Calculated properties

Within HSE, monoclinic LaLuAu2O4 (space group C2/m) is found to have a calculated least direct gap of 3.66 eV and a density of 9.13 g/cm³.
orthorhombic Rb2PdSe2 (space group Immm) was studied in HSE, where its calculated least direct gap equals 2.42 eV.